First-principles data

crystal & space group & method & lowest ω$_{opt}$(Γ) (< 0 if imaginary) [1/cm] & average high-frequency dielectric constant & directionally averaged long-wavelength refractive index \\
\hline
TiSn3O8 & I-42m & GGA-PBE & -99.16 & 5.798 & 2.408 \\